Simulation summary

We ran r²SCAN on a neutral vacancy on the sulfur sublattice (site 2 of 3) in ordered ZnS0.375Se0.375Te0.25 (P3m1, no. 156) (48-site supercell, all Δμ = 0 relative to the elemental phases) and found that its defect formation energy is 4.25 eV.

We ran TM on neutral antisite silver on the cadmium sublattice in Ag1 Cd2 Ce1 (Fm-3m, no. 225) (32-site supercell, all Δμ = 0 relative to the elemental phases) (remark: doubtful: it includes the strain energy of another functional's geometry) and found that its defect formation energy is 0.35 eV.

We ran HSE on a neutral O vacancy (site 5 of 8) in Sc2GeO5 (C2/c) (48-atom cell, from the pure elements) and found that its defect formation energy is 4.42 eV.

We ran WC on a neutral Cu-on-Pd antisite in V3PdCu (I4mm) (25-atom cell, from the pure elements) (remark: doubtful: it includes the strain energy of another functional's geometry) and found that its defect formation energy is 0.72 eV.

When a neutral Ti-on-In antisite in Ti6InBi (Amm2) (32-atom cell, from the pure elements) is calculated with vdW-DF-cx (remark: doubtful: it includes the strain energy of another functional's geometry), the defect formation energy is 0.76 eV.

When a neutral vacancy on the molybdenum sublattice in a sheet of ordered W0.5Mo0.5S2 (24-site supercell, all Δμ = 0 relative to the elemental phases) is calculated with HSE, the defect formation energy is 7.96 eV.

We ran SOGGA11 on a neutral Mn vacancy in Nb2CrMn (Fm-3m) (32-atom cell, from the pure elements) (remark: doubtful: it includes the strain energy of another functional's geometry) and found that its defect formation energy is 1.96 eV.

When a neutral vacancy on the silver sublattice (4-fold site) in Ag2 Ba1 Ga1 Ge1 (P4/nmm, no. 129) (30-site supercell, all Δμ = 0 relative to the elemental phases) is calculated with GGA-PBEsol, the defect formation energy is 1.07 eV.

When a neutral vacancy on the tantalum sublattice (next to 4 Ta and 4 W) in Ta3 W1 (P4/mmm, no. 123) (32-atom supercell, W-rich conditions) is calculated with HSE (remark: doubtful: it includes the strain energy of another functional's geometry), the defect formation energy is 3.89 eV.

We ran r²SCAN on a neutral vacancy on the platinum sublattice in Ga3 Nb2 Pt1 (P63/mmc, no. 194) (36-site supercell, all Δμ = 0 relative to the elemental phases) and found that its defect formation energy is 2.23 eV.

When a neutral vacancy on the tungsten sublattice (next to 5 S and 1 Se) in ordered WVS3.5Se0.5 (Cm, no. 8) (24-site supercell, all Δμ = 0 relative to the elemental phases) is calculated with r²SCAN (remark: doubtful: it includes the strain energy of another functional's geometry), the defect formation energy is 5.69 eV.

When a neutral P-on-As antisite (site 3 of 3) in In4PAs3 (Pm) (32-atom cell, from the pure elements) is calculated with GGA-PBEsol, the defect formation energy is -0.02 eV.

When a neutral vacancy on the cadmium sublattice in ordered Mg0.125Cd0.75Zn0.125Se (I-4m2, no. 119) (32-site supercell, all Δμ = 0 relative to the elemental phases) is calculated with r²SCAN (remark: doubtful), the defect formation energy is 3.81 eV.

We ran GGA-PBEsol on a neutral vacancy on the copper sublattice (site 2 of 2) in Al1 Cu3 S4 (I-42m, no. 121) (40-site supercell, all Δμ = 0 relative to the elemental phases) and found that its defect formation energy is 1.74 eV.

When neutral antisite iron on the manganese sublattice in Fe1 Mn1 Si2 (P4/mmm, no. 123) (32-site supercell, all Δμ = 0 relative to the elemental phases) is calculated with SevenNet-l3i5 (machine-learned potential), the defect formation energy is -0.26 eV.

We ran r²SCAN+rVV10+SOC on neutral antisite aluminum on the zirconium sublattice (site 2 of 5) in Al3 Sc1 Zr12 (P4/mmm, no. 123) (32-site supercell, all Δμ = 0 relative to the elemental phases) (remark: doubtful: it includes the strain energy of another functional's geometry) and found that its defect formation energy is -0.52 eV.

When a neutral vacancy on the yttrium sublattice (18-fold site) in Al3 Ni2 Y1 (P6/mmm, no. 191) (36-site supercell, all Δμ = 0 relative to the elemental phases) is calculated with mBEEF (remark: doubtful: it includes the strain energy of another functional's geometry), the defect formation energy is 4.34 eV.

When a neutral Ti-on-Zr antisite in ZrTi4Fe5 (P4/mmm) (40-atom cell, from the pure elements) is calculated with BEEF-vdW (remark: doubtful: it includes the strain energy of another functional's geometry), the defect formation energy is -0.62 eV.

We ran r²SCAN on neutral hydrogen at an interstitial site in Ge3 Ir4 Mg1 Sr2 (P-4m2, no. 115) (30-site supercell, all Δμ = 0 relative to the elemental phases) and found that its defect formation energy is 0.07 eV.

When a neutral selenium interstitial in Se1 Sr3 Te2 (P-3m1, no. 164) (24-site supercell, all Δμ = 0 relative to the elemental phases) is calculated with HSE (remark: doubtful: it includes the strain energy of another functional's geometry), the defect formation energy is 1.16 eV.

When a neutral H interstitial in CaPb4S5 (I4/m) (40-atom cell, from the pure elements) is calculated with vdW-DF3-opt1 (remark: doubtful: it includes the strain energy of another functional's geometry), the defect formation energy is 1.23 eV.

We ran PET-MAD-S 1.6 (machine-learned potential) on neutral antisite selenium on the tin sublattice in Ag4 Se8 Sn3 (R-3m, no. 166) (30-site supercell, all Δμ = 0 relative to the elemental phases) and found that its defect formation energy is 1.94 eV.

When a neutral Sb interstitial in KCdSbCl6 (P312) (27-atom cell, from the pure elements) is calculated with GGA-PBEsol, the defect formation energy is 2.05 eV.

We ran HSE on neutral oxygen at an interstitial site in Ga2 Mo1 Nb2 (P4/mbm, no. 127) (30-site supercell, all Δμ = 0 relative to the elemental phases) (remark: doubtful: it includes the strain energy of another functional's geometry) and found that its defect formation energy is -2.09 eV.

We ran GGA-PBEsol on neutral antisite tantalum on the aluminum sublattice (12-fold site) in Al5 Co1 Ta1 (P4/mmm, no. 123) (28-site supercell, all Δμ = 0 relative to the elemental phases) and found that its defect formation energy is -0.17 eV.

When a neutral vacancy on the bismuth sublattice in Au4 Bi1 Pd3 (I4/mmm, no. 139) (32-site supercell, all Δμ = 0 relative to the elemental phases) is calculated with HSE (remark: doubtful: it includes the strain energy of another functional's geometry), the defect formation energy is 1.29 eV.

We ran r²SCAN on neutral antisite phosphorus on the gallium sublattice (site 5 of 6) in Al1 As1 Ga6 P6 (R3m, no. 160) (42-site supercell, all Δμ = 0 relative to the elemental phases) and found that its defect formation energy is 3.21 eV.

When a neutral vacancy on the bromine sublattice (site 2 of 2) in Br6 K2 Sn1 Sr1 (R3, no. 146) (30-site supercell, all Δμ = 0 relative to the elemental phases) is calculated with GGA-PBEsol, the defect formation energy is 3.42 eV.

We ran GGA-PBEsol on a neutral Cu vacancy (site 2 of 2) in NiCu2Si (I-4m2) (32-atom cell, from the pure elements) and found that its defect formation energy is 0.74 eV.

When neutral antisite lithium on the tin sublattice (site 1 of 2) in ordered Na0.5Li0.5SnBr3 (R3, no. 146) (30-site supercell, all Δμ = 0 relative to the elemental phases) is calculated with r²SCAN (remark: doubtful: it includes the strain energy of another functional's geometry), the defect formation energy is -1.18 eV.

We ran PBEsol+D3(BJ) on neutral antisite phosphorus on the aluminum sublattice (site 1 of 5) in ordered AlP0.75As0.25 (Amm2, no. 38) (32-site supercell, all Δμ = 0 relative to the elemental phases) (remark: doubtful: it includes the strain energy of another functional's geometry) and found that its defect formation energy is 2.81 eV.

We ran GGA-PBEsol on neutral antisite gold on the silver sublattice in Ag4 Au5 Zn4 (P-1, no. 2) (26-site supercell, all Δμ = 0 relative to the elemental phases) and found that its defect formation energy is -0.14 eV.